thermal ALD of Ru on Ru(0001) from RuCl4, then HCOOH, doses: 10 Pa for 2 s then 100 Pa for 10 s, with 5 s purges | a mean-field microkinetic model on RPBE//rev-vdW-DF2 (worse than guessing on published processes) (remark: this model missed its lab check; self-limited growth; not yet steady) | net Ru growth per cycle (400 °C): 0.77 atoms/nm²